Formula, Case, Method, Remark, Result
outward migration of oxygen at Ru(10-11), "the most weakly bound atom of an adsorbed layer of 4.5 O atoms/nm² (3 per cell), with the others left on the surface, from its most stable site 2.15 to 4.3 Å deep to that up to 2.15 Å deep", rev-vdW-DF2 + harmonic transition-state theory, not checked against measurements, log₁₀[k(200 °C)/s⁻¹] -2.3; log₁₀[k(300 °C)/s⁻¹] 0.4; log₁₀[k(400 °C)/s⁻¹] 2.3
gas-phase dissociative ionization e⁻ + InMe2(iBu) → InMe(iBu)⁺ + CH3 + 2 e⁻, -, CCSD(T)//ωB97X-D3(BJ), not checked against measurements, reaction threshold energy from thermochemistry at 0 K 8.30 eV
"amorphous mixed oxide of indium, gallium and zinc in the atomic proportions 1:4:1", "O atom (neighbours Ga at 1.86 Å (which has 5 O), Ga at 1.88 Å (5 O), Ga at 1.91 Å (5 O)), defect-free, quenched sample 7, 1 eV broadening, energy scale calibrated to ZnO's measured peak", LAK with a full core hole on r²SCAN geometries, such values missed their lab check; a learned potential made the glass, "O K-edge absorption threshold (taken at a cross-section of 0.25 Mb) 532.65 eV; centroid energy of the O K-edge absorption spectrum between 528 and 548 eV 539.14 eV; O K-edge XAS peak position (1st of 2 peaks) 535.1 eV; E_peak (O K-edge XAS, 2nd of 2 peaks) 539.4 eV"
the reaction NiCp(NO)* → Ni(NO)* + (Cp)* on Si-terminated NiSi2(111) precovered with 5.2 I per nm², 1.15 nm² cell, rev-vdW-DF2, this method missed its lab check on clean surfaces' barriers, transition-state energy referenced to the vapor-phase reactant 0.05 eV